First-principles data

Ga3AsSb2 (space group P3m1), at 6 GPa by HSE06 (remark: doubtful) -> calculated Eg^dir 0.287 eV
TiAuAl (space group F-43m) by PBE0 -> calculated Eg^dir 2.211 eV